{"compound": "monoclinic LiAuF4 (lithium tetrafluoroaurate)", "space_group": "C2/m", "method": "DFT (r2SCAN)", "ρ [g/cm^3]": 5.98, "energy relative to competing phases [meV/atom]": 24, "energy of cohesion [eV atom⁻¹]": 3.31}
{"compound": "trigonal LiSiON", "space_group": "P3m1", "method": "DFT (r2SCAN)", "ρ [g/cm^3]": 2.85, "energy relative to competing phases [meV/atom]": 102, "energy of cohesion [eV atom⁻¹]": 5.41}
{"compound": "Li2Pt2Sn", "space_group": "P3m1", "method": "DFT (r2SCAN)", "CIELAB a* − b*": -7}
{"compound": "monoclinic Hf4N5", "space_group": "C2/m", "method": "DFT-PBE", "net magnetic moment μ [Bohr magnetons per atom]": 0.00}
{"compound": "cubic Mg2PdP", "space_group": "Fm-3m", "method": "DFT (r2SCAN)", "atomic volume [Å³ per atom]": 16.4}
{"compound": "monoclinic TaSeS", "space_group": "P21/m", "method": "DFT (r2SCAN)", "net magnetic moment μ [Bohr magnetons per atom]": 0.00}
{"compound": "monoclinic SnS (stannous sulfide)", "space_group": "P21/m", "system": "gap: HSE06, wavelength: 589, thickness: 500", "method": "an independent-particle absorption spectrum (r2SCAN, shifted to HSE06's gap)", "computed absorption onset offset E_onset − Eg [eV]": 0.58, "spread of the absorption onset energy E_onset between polarisations [eV]": 0.18, "linear absorption coefficient at a wavelength of 589 nm [per μm]": 26.34, "maximum theoretical power conversion efficiency (PCE) of a solar absorber layer 500 nm thick [%]": 12.6, "refractive index at 589 nm": 5.29, "589 nm birefringence": 1.166, "experiment": "SnS (orthorhombic): refractive index 3.6 (single crystal, infrared, extrapolated to zero wavelength, excluding lattice and free-carrier parts, infrared reflection)"}
{"compound": "tetragonal Be4PdO5", "space_group": "P42/mmc", "method": "DFT (r2SCAN)", "computed Eg [eV]": 0.44}
{"compound": "tetragonal Ti5CuSb2", "space_group": "I4/mcm", "method": "r2SCAN+rVV10", "ωp,max [eV]": 3.15, "ratio of the highest to the intermediate plasma energy ħω_p": 1.6}
{"compound": "rhombohedral Y2GeI2", "space_group": "R-3m", "method": "rev-vdW-DF2", "ρ [g/cm^3]": 5.21, "energy relative to competing phases [meV/atom]": -47}
{"compound": "rhombohedral MgZn2TeO6", "space_group": "R3", "method": "DFT (r2SCAN)", "net magnetic moment μ [Bohr magnetons per atom]": 0.00}
{"compound": "hexagonal ScRh6P4", "space_group": "P-6", "method": "DFT (r2SCAN)", "flat-surface solar absorptance [%]": 49, "negative of the ratio of the real to the imaginary part of the permittivity at 450 nm": 0.00, "optical reflectivity at a wavelength of 450 nm [%]": 48, "polarization-dependent reflectance difference (450 nm) [points]": 9}